Calculated properties

PBEsol ΔSCF on r2SCAN+rVV10 geometries predicts that an O atom (in HO4Ru; bonded to H and Ru; accepting an H bond from O) of reacted RuO4 (turned into HO4Ru (with H from the slab, on Ge)) on Ge(100)-(2×1), with one OH and one H on each dimer, and every OH on the same side of the row (coverage 0.78 per nm²) (remark: not checked against measurements; other products may be lower) has a chemical shift ΔE$_{b}$ of the oxygen 1s binding energy relative to oxygen bonded to ruthenium in RuO$_{4}$ vapour of -3.43 eV. PBEsol ΔSCF on r2SCAN geometries predicts that an O atom (bonded to 2 Hf at 2.01 to 2.02 Å and 1 Ti at 2.13 Å; 2.9 Å from the defect's centre; 2.1 Å into the monoclinic HfO2(001) from the electrode's outer plane) at interstitial C (0.5 Å outside the electrode's outer plane) in a stack of Ti$_{3}$AlC(001)/m-HfO$_{2}$(001)/Ti$_{3}$AlC(001) stack (remark: atoms' shifts narrowly missed their lab check; one small model of the interface; the stack's own moments are left out; the shift's zero is unsure by a few tenths of an eV) has an O 1s XPS chemical shift relative to the average binding energy 3–5.5 Å from the metal electrode in defect-free monoclinic HfO$_{2}$(001) of -0.87 eV, an initial-state term of ΔE$_{B}$(O 1s) relative to the mean E$_{B}$ at 3–5.5 Å from the metal in defect-free monoclinic HfO$_{2}$(001) of -0.50 eV and a final-state (screening) component of the O 1s binding-energy shift with respect to the mean peak position 3–5.5 Å from the metal in monoclinic HfO$_{2}$(001) without the defect of -0.37 eV. HSE06 ΔSCF on r2SCAN geometries predicts that substitutional bismuth on the lanthanum site ($\mathrm{Bi_{La}}$) in hexagonal La$_{2}$O$_{3}$ (charge 0, atom: O with 1 Bi at 2.20 Å and 3 La at 2.41 Å, 2.2 Å from the defect) (remark: such values missed their lab check) has an O 1s core-level shift relative to the same site in the perfect crystal of 0.38 eV and an O 1s core-level shift with respect to the site-averaged pristine bulk value of 0.51 eV. PBEsol ΔSCF on HSE06 geometries gives an O atom (bonded to 3 Ga at 1.84 to 1.96 Å; 5.1 Å into the β-Ga2O3 from the interface) in a stack of amorphous SiO$_{2}$ film on a β-Ga$_{2}$O$_{3}$(001) substrate (remark: atoms' shifts narrowly missed their lab check; one small model of the interface) an O 1s BE shift vs. the mean BE inside β-Ga$_{2}$O$_{3}$ of -0.01 eV, an initial-state part of the O 1s shift (relative to the mean line inside the β-Ga2O3) of 0.03 eV and a final-state (screening) part of the O 1s shift (relative to the mean line inside the β-Ga2O3) of -0.04 eV. HSE06 ΔSCF on r2SCAN geometries gives a lithium–magnesium defect pair ($\mathrm{Li_{i}}$–$\mathrm{Mg_{Si}}$) in alpha-quartz SiO$_{2}$ (#154) (charge -1, atom: O with 1 Si at 1.57 Å, 1 Li at 1.86 Å and 1 Mg at 1.95 Å, 1.9 Å from the defect) (remark: such values missed their lab check) a binding-energy shift of the O 1s photoemission peak from its position in the defect-free material of -2.72 eV. HSE06 ΔSCF on r2SCAN geometries gives the O atom (of those within 4 Å) whose 1s level changes most at an O vacancy holding one H (charge +1) in amorphous mixed oxide of indium, gallium and zinc in the atomic proportions 3:1:1 (remark: not checked against measurements; a learned potential made the glass; without the cell's charged background, about 0.2 eV higher per unit of positive charge; some sites include a lasting rearrangement of the glass) an average O 1s binding energy shift of 24 sites with respect to the O average in the defect-free film of 0.13 eV, an E$_{b}$(O 1s, lowest of 24 sites) − E$_{b}$(O 1s, defect-free film mean) of -0.69 eV, an O 1s core-level binding energy shift relative to the O average in the defect-free film (maximum over 24 sites) of 1.10 eV, a mean O 1s binding-energy shift of the 5 sites coordinated by 2 In and 2 Zn, referenced to the mean for O in the defect-free film of 0.03 eV, an average O 1s chemical shift for oxygen bonded to 3 In (3 sites, relative to the mean oxygen binding energy in the defect-free film) of -0.39 eV and a mean O 1s binding-energy shift of the 4 sites coordinated by 3 In and 1 Ga, referenced to the mean for O in the defect-free film of 0.62 eV. HSE06 ΔSCF on r2SCAN geometries gives an O atom (neighbours Ga at 1.88 Å (which has 4 O), Zn at 1.95 Å (4 O), Zn at 1.99 Å (4 O), Zn at 2.24 Å (5 O); 2.49 Å from the defect) at an O vacancy with one H 2.4 Å away (charge -1; as H on metal; the missing O was bonded to 4 Zn; the metals nearest to the vacant site are Zn at 1.6 Å, Zn at 1.6 Å, Zn at 1.8 Å, Zn at 2.3 Å and Zn at 3.2 Å) in amorphous GaZnO_x (Ga/Zn = 1/5) (remark: not checked against measurements; a learned potential made the glass; the structure isn't a minimum in HSE06; it may ionize in a larger cell; metals trap two of the electrons, and in HSE06 such forms are almost never as stable as charge +1; without the cell's charged background, about 0.2 eV higher per unit of positive charge) a XPS chemical shift ΔE$_{b}$ of the O 1s level relative to its mean in the defect-free film of 0.15 eV. r2SCAN ΔSCF predicts that an O atom (of a hydroxyl; neighbours Ga at 1.83 Å (which has 4 O), Ga at 2.03 Å (6 O); H at 0.978 Å; 0.98 Å from the defect) at interstitial H (charge -1; as a hydroxyl; nearest metals Ga at 2.3 Å, Ga at 2.5 Å, Ga at 2.7 Å, Ga at 2.8 Å and Ga at 3.0 Å) in amorphous Ga$_{2}$O$_{3}$ (remark: a learned potential made the glass; metals trap two of the electrons; includes a lasting rearrangement of the glass; without the cell's charged background, about 0.2 eV higher per unit of positive charge) has a XPS chemical shift ΔE$_{b}$ of the O 1s level relative to its mean in the defect-free film of 0.95 eV.